First-principles data

compound; symmetry; case; theory; remark; result
TS2 for Si–Ge bond cleavage in Si(GeH3)(OH)2-GeH3 (SiGe cluster model) by aqueous OH⁻; -; "6 further explicit waters, etchant at 1 mol/L, associative path; at this point: Si-Ge breaks"; ωB97M-V/SMD//B3LYP-D4; -; "Wiberg bond order (WBO) of the silicon–germanium bond to the leaving group 0.45; IAO-derived charge of the silicon center 1.41 e; leaving-germanium IAO charge -0.21 e"
4H-SiC; P63mc; B on C's site next to P on Si's site, 4H polytype, charge +1, spin 1/2, on the quasi-cubic site of C and the quasi-cubic site of Si, about C1 symmetry, nucleus: C with 4 Si at 1.89 to 1.91 Å, 3.07 Å from the atom with the most spin, mean of 2 alike; DD-PBE0 on HSE06 geometries; -; "A_iso(¹³C) 12.6 MHz; ¹³C anisotropic hyperfine parameter b (A∥ = a + 2b) 11.0 MHz; atomic spin population (Voronoi partitioning) 0.100 electrons"
rutile germanium(IV) oxide; -; scandium on the germanium site (ScGe); r2SCAN with HSE06 band edges + a polaron self-interaction correction; "such peaks were too low in GaN; this method missed its lab check on levels"; peak photon energy emitted if electron capture by the 0 charge state is radiative 2.04 eV
amorphous oxide with a metal composition of In:Ga:Zn = 4:2:3; -; "In atom (bonded to 5 O; 2.71 Å from the defect) at interstitial H (charge +1; as a hydroxyl; nearest metals In at 2.6 Å, In at 2.7 Å, In at 2.8 Å, In at 2.9 Å and Ga at 3.1 Å)"; DFT (r2SCAN); "such values missed their lab check, which had only other elements; a learned potential made the glass"; "¹¹⁵In NMR quadrupolar coupling parameter C_Q 213 MHz; quadrupolar asymmetry parameter ηQ 0.59"
cubic yttrium sesquioxide; Ia-3; silicon–nitrogen complex (SiY–NO), charge +1, C1 symmetry, local vibrational mode: the 5th highest of 5, mostly of atoms other than the defect's Si and N; DFT (r2SCAN); "its lab check passed, but had no case like this; may lie within the host's longitudinal optical band"; harmonic wavenumber ν̃ 630 1/cm
Ti2AlC; P63/mmc; F trapped at a vacancy of Al, F next to 3 Ti; DFT (r2SCAN); -; "F vibrational energy ħω (lowest of three modes, frozen host lattice) 36 meV; second-lowest of the three local vibrational mode energies of F (host atoms fixed) 36 meV; highest F vibrational frequency ħω in the rigid-lattice approximation 44 meV"
monoclinic ZrO2; P21/c; Al on Zr's site next to F on O's site, charge +1, spin 1/2, on the O site with 3 Zr at a mean 2.09 Å, about C1 symmetry, nucleus: Zr with 7 O at 2.03 to 2.32 Å, 2.13 Å from the atom with the most spin; r2SCAN on HSE06 geometries; a lower, rearranged state exists; "CQ(⁹¹Zr) -28.4 MHz; atomic spin population (Voronoi partitioning) -0.016 electrons"
AlCl3 adsorbed on the Ni-precovered (22.4 nm⁻²), Al/Ni-terminated (110) surface of NiAl; -; surface cell area 0.94 nm²; optB88-vdW//rev-vdW-DF2; "the same calculation in rev-vdW-DF2 missed its lab check on clean surfaces; the surface itself rearranges; the program warned about an electronic state; the layer rearranges into a higher form than its reference, and a lower one may exist"; "adsorption energy ΔE_ads (exothermic negative) -2.78 eV; ΔΔE_ads vs. clean surface (positive = weaker binding) -1.05 eV"
Nb at the Rh(111)/TiN(111) coincidence interface with Ti-terminated TiN; -; most stable solute position, Γ = 1/1.00 atoms/nm², 16:13 interface supercell, twisted by 13.9°, TiN lattice strained -0.4% and -0.4%; DFT (r2SCAN); an idealized interface, with no sites tried inside the TiN; "minimum Nb-Rh distance from the solute 2.66 Å; Bader charge of the Nb solute 1.49 e; Hirshfeld magnetic moment on the Nb solute atom 0.00 Bohr magnetons; Nb solute Voronoi volume 14.0 Å3"
gas-phase reaction HfHCl3 + H2 → HfH2Cl2 + HCl; -; -; ωB97X-D3(BJ); -; "distance between the newly bonded Hf and H atoms in the first product 1.84 Å; Hf–H Mayer bond order in the first product (new bond) 0.97; Hirshfeld charge of Hf in the first product 0.69 e; length of the newly formed H–Cl bond in the second product 1.28 Å; second-product Mayer bond order for the newly created H–Cl bond 0.99"
reaction Ru(C6H6)(tmm)* → Ru(C6H6)* + tmm* on Ru(0001) precovered with 7.5 CO per nm²; -; 1.59 nm² cell, tmm: trimethylenemethane; harmonic transition-state theory on RPBE//rev-vdW-DF2; "the path may rise further; only an estimate, as no saddle converged; may be too fast, as any rise to the separated fragments isn't counted; the reactant is unbound in this method, so this means little"; "log10 kf(200 °C) in s⁻¹ -41.5; log10 kf(300 °C) in s⁻¹ -32.2; log10 kf(400 °C) in s⁻¹ -25.6"
formation of cyclo[CH(O)CHCHCH2CHCH]* and H* from cyclo[CH(O)CHCH2CH2CHCH]* on the Rh(100) facet; -; -; r2SCAN+rVV10//rev-vdW-DF2; not checked against measurements; energy change of the surface reaction, each species adsorbed on its own -0.60 eV
bulk crystalline CuCl2; C2/m; etch reaction CuCl2(s) + Hdmae(g) → CuCl(dmae)(g) + HCl(g) (dmae = 2-dimethylaminoethoxide); HSE06-D3(BJ)//r2SCAN+rVV10; only r2SCAN+rVV10 has a lab check's verdict; net reaction energy per atom removed 1.85 eV
amorphous HfO2 bearing 6.7 OH groups per square nanometer; -; N atom (bonded to 2 C and Si) of intact adsorbed SiH2(NMe2)2, coverage 0.84 × 10¹⁴ cm⁻²; r2SCAN+rVV10; one small patch, and a learned potential made the glass; "bond length d(N-C) 1.45 Å; bond length d(N-Si) 1.69 Å; vertical offset Δz from the highest non-H atom of the pre-adsorption surface 0.3 Å"
ordered Hf0.5Zr0.5O2; Pc; sulfur on the oxygen site (SO), polar orthorhombic phase, Hf and Zr in alternate (001) planes, charge -1, spin 1/2, on the O site with 1 Hf and 2 Zr at a mean 2.11 Å, about C1 symmetry, nucleus: Zr with 7 O at 2.09 to 2.22 Å, 3.19 Å from the atom with the most spin; PBEsol on HSE06 geometries; not checked against measurements; CQ(⁹¹Zr) 12.4 MHz
Ge(100)-(2×1), with one H on each dimer atom; -; "band of the antisymmetric Si-C stretch of CH3 bonded to Si (mixed with the rock of CH3 bonded to Si; 2 modes per cell) at the reacting site after the step Ge-H* + SiMe3(NMe2) → Ge-SiMe3* + HNMe2, 1.3 nm² cell"; DFT-PBEsol; the product may have lower forms; average bond length for the stretching mode 1.875 Å
wurtzite aluminium nitride; -; silicon–boron complex (SiAl–BAl), charge 0, C1 symmetry, local vibrational mode: the 3rd highest of 3, mostly of atoms other than the defect's B and Si, in a phonon gap; PBEsol at r2SCAN's lattice; its lab check passed, but had no case like this; harmonic wavenumber ν̃ 593 1/cm
IrAl; Pm-3m; interstitial argon diffusion; PBEsol + harmonic transition-state theory on rescaled r2SCAN geometries and vibrations; "not checked against measurements; the real crystal is probably full of vacancies, unlike this ideal one; the small cell strains the interstitial, raising its energy; the small cell strains the saddle, raising its energy; most of the impurity would be trapped at vacancies, so a measured diffusivity would be lower"; "base-10 logarithm of the diffusivity D (m²/s) at 100 °C -12.3; base-10 logarithm of the diffusivity D (m²/s) at 400 °C -9.9; base-10 logarithm of the diffusivity D (m²/s) at 800 °C -8.8; apparent activation energy of the diffusion coefficient at 400 °C 0.39 eV; base-10 logarithm of the Arrhenius prefactor for diffusion in m²/s at 400 °C -7.0"
Si(100)(2×1)-H, one H per dimer atom, with F substituted for H at 6.8 nm⁻²; -; one impact of a neutral 25 eV Ar atom, incident along the surface normal, aim point 0.1 Å from the topmost Si, trajectory 0.59 Å from F (1.5 Å above the top) and 0.10 Å from a top Si, T = 0 K; r2SCAN molecular dynamics; "not checked against measurements; one trajectory, not a mean"; "post-relaxation number of broken bonds between the remaining slab atoms 2; count of newly formed bonds among the remaining slab atoms after relaxation 2"
the reaction C2* → 2 C* on Al/Cu-terminated η2-CuAl(001) (axes b < c < a); -; -; r2SCAN+rVV10//rev-vdW-DF2; "the same calculation in rev-vdW-DF2 missed its lab check; the surface itself rearranges"; Ea from the adsorbed reactant 2.95 eV
α-cristobalite SiO2(101) surface with 4.9 single silanol groups per nm²; -; band of the bend of OH bonded to Hf and Si (one mode per cell) at the reacting site after the step B-O-H* + HfCl4 → B-O-HfCl3* + HCl (earlier: BCl3 binds at O-H and loses Cl as HCl, then H2O replaces the grafted group's Cl with OH, releasing HCl (twice)), cell area 1.6 nm²; r2SCAN+rVV10; "such values missed their lab check in r2SCAN+rVV10; the product may have lower forms"; "band position (harmonic approximation) 1030 1/cm; ν̃_harm with H replaced by ²H 795 1/cm"
amorphous In-Ga-Zn oxide (In:Ga:Zn = 2:3:1); -; "In atom (bonded to 5 O; 2.94 Å from the defect) at an O vacancy with one H 6.0 Å away (charge -1; as H on metal; the missing O was bonded to 1 In and 2 Ga; the metals nearest to the vacant site are In at 2.0 Å, Zn at 2.3 Å, Ga at 2.5 Å, Ga at 3.0 Å and In at 3.1 Å)"; LAK on r2SCAN geometries; "such values missed their lab check, which had only other elements; a learned potential made the glass; it may ionize in a larger cell; metals trap two of the electrons, and in HSE06 such forms are almost never as stable as charge +1"; ¹¹⁵In NMR quadrupolar coupling parameter C_Q 287 MHz
zinc-blende gallium monophosphide; -; silver on the gallium site (AgGa), best-case growth conditions for incorporation, μ_Ag = 0 eV and μ_Ga = -0.97 eV with the elemental standard states as zero; r2SCAN with HSE06 band edges; not checked against measurements; "defect formation energy of the 0 charge state for EF at the valence band edge 2.25 eV; defect formation energy of the -2 charge state for EF at the valence band edge 3.71 eV"
clean Mo(110) surface; -; "band of the skeletal bend at CH bonded to two C and two Mo (mixed with the skeletal bend at C bonded to two C and two Mo; the higher in wavenumber of 2 such; one mode per cell) at the reacting site after the step C5H5* → C5H4* + H* (earlier: Cp is adsorbed alone), cell area 1.1 nm²"; r2SCAN+rVV10; "such values missed their lab check in r2SCAN+rVV10; the product may have lower forms"; band position (harmonic approximation) 630 1/cm
ZnTe (F-43m) with P on 6.25% of the Te sites (1.1×10²¹ cm⁻³); -; periodic array of neutral dopants, at the undoped r2SCAN+rVV10 lattice, no spin-orbit coupling; LAK on r2SCAN geometries; not checked against measurements; "ratio of doped to pristine band group velocity at the Fermi level, with supercell folding corrected for 0.97; unfolded spectral weight at the Fermi level 95 %; projection of the band onto P atoms at the Fermi surface 6.1 %; contribution of the replaced host atom to the band at the Fermi surface before doping 5.1 %"
reaction Ti(CH3CH(CH3)O)3* → TiO(CH3CH(CH3)O)2* + CH3CHCH3* on N/Ti-terminated TiN(100); -; -; harmonic transition-state theory on RPBE//rev-vdW-DF2; -; "log10 kf(200 °C) in s⁻¹ 2.2; log10 kf(300 °C) in s⁻¹ 4.1; log10 kf(400 °C) in s⁻¹ 5.4; 300 °C reverse rate constant per site at unit coverages, log10(k/s⁻¹) -0.2"
amorphous Si3N4 surface carrying 4.3 × 10¹⁴ NH2/cm² and 4.3 × 10¹⁴ NH/cm²; -; band of the symmetric N-H stretch of NH2 bonded to Si (2 modes per cell) at the reacting site before the step N-H* + HfCl4 → N-HfCl3* + HCl, cell area 1.2 nm²; r2SCAN+rVV10; "such values missed their lab check in r2SCAN+rVV10; one small patch, and a learned potential made the glass"; "ν̃_harm of the band's lowest-wavenumber component 3476 1/cm; harmonic wavenumber of the highest mode in the band 3501 1/cm"
Al2O3 on As-terminated GaAs(001); -; "As dangling bond (backed by two Ga) with added Cl (charge 0; 0.5 Å into the GaAs from the interface; nearest its centre are As at 1.5 Å, Cl at 1.5 Å and Ga at 2.4 Å) in a stack"; PBEsol on HSE06 geometries; "atoms' shifts narrowly missed their lab check; one small model of the interface; the passivant doesn't stay bonded at the defect; the defect has rebonded away from its first site"; "change in O 1s binding energy on introducing the defect (initial-state model, single atom, lower in value of 2 kinds of site 3.5 Å from the defect centre) -0.58 eV; initial-state ΔBE(O 1s) due to the defect (single atom, higher ΔBE of 2 site types 3.5 Å from defect center) -0.02 eV; defect-induced initial-state Al 2p CLS of a single atom at 3.5 Å from the centre of the defect -0.05 eV; defect-induced initial-state As 3d CLS of a single atom at 3.6 Å from the centre of the defect 0.00 eV; defect-induced initial-state As 3d CLS of a single atom at 3.8 Å from the centre of the defect 0.06 eV; defect-induced initial-state As 3d CLS of a single atom at 4.0 Å from the centre of the defect 1.00 eV"
RuAl (CsCl-type) Σ7(321)[-111] STGB with W substituted for Al; -; 3.0 solutes per nm² of boundary; r2SCAN + Landauer transport; "this method missed its lab check on pure metals' clean boundaries; the solute hardly binds there; the solute's site lies off the boundary plane; may not be converged"; "excess specific resistance relative to the clean boundary 0.78 fΩ m²; areal resistance 1.90 fΩ m²; mean electron reflection probability 72.2 %; Landauer conductance per unit area 0.3798 ×10¹⁵ S/m²"
TS2 (Si–N hydrolysis assisted by NH3, SiCN model cluster Si(CH3)3-NHSiH3, aqueous phase); -; "3 further explicit waters, etchant at 1 mol/L, associative path; at this point: Si-N breaks and H transfer"; ωB97M-V/SMD//B3LYP-D4; -; "Wiberg bond order (WBO) of the silicon–nitrogen bond to the leaving group 0.45; IAO-derived charge of the silicon center 1.46 e; leaving-nitrogen IAO charge -1.10 e"
bare Al(111) surface; -; ordered monolayer of the amine C12H27N (R-NH2 → RNH2*, R = dodecyl); r2SCAN+rVV10 on rev-vdW-DF2 geometries; this kind of calculation missed its lab check; surface density that minimises the energy per adsorbed molecule (3.63, 4.15 and 4.84 compared) 3.63 molecules/nm²
antipolar orthorhombic (Pbca) ZrO2 with La on 3.12% of the cation sites and V on 3.12% of the cation sites; -; stress-free, one quasi-random Zr30LaVO64 cell; DFT (LDA); not checked against measurements; "short lattice constant of the pseudocubic cell 4.995 Å; intermediate pseudocubic lattice parameter 5.039 Å; longest pseudocubic lattice parameter 5.213 Å"